Simulation summary

InCrS2 (space group Cm) | DFT-r2SCAN | hole effective mass at 25° from [10−1]: 1.7 m0 | hole eff. mass (b direction): 2.2 m0 | hole effective mass at 26° from [101]: 4.1 m0